Simulation summary

rev-vdW-DF2 run on the reaction HF* → F* + H* on Al/Ir-terminated IrAl(110) precovered with 11.7 F per nm², 1.02 nm² cell (remark: the layer has a lower arrangement that the search missed; the surface itself rearranges; counts from the reactant's rearranged layer; the top may be too high, as its layer is in a higher form than the reactant's; may include a further rebuilding of the surface) finished: F-H separation at the saddle point for the dissociating bond = 1.11 Å, modulus of the imaginary harmonic frequency of the transition structure on a rigid slab = 514 cm-1, net charge on the adsorbate at the saddle point (Bader partitioning) = -0.28 e, ΔZPE‡ (forward) = -0.14 eV